{"formula": "Ba4Zn2Bi3Sb", "sg": "Cm", "xc": "PBE", "density ρ [g/cc]": 6.194, "nearest-neighbor distance averaged over all atoms [Å]": 3.080, "a-axis length [Å]": 16.22, "lattice constant b [Å]": 7.172, "c-axis lattice parameter [Å]": 7.371, "cell angle beta (conventional cell) [°]": 116.7}
{"formula": "Ga6Sb4AsP", "sg": "Cm", "xc": "r2SCAN", "density ρ [g/cc]": 5.346, "nearest-neighbor distance averaged over all atoms [Å]": 2.486, "a-axis length [Å]": 7.271, "lattice constant b [Å]": 12.60, "c-axis lattice parameter [Å]": 7.272, "cell angle beta (conventional cell) [°]": 109.4}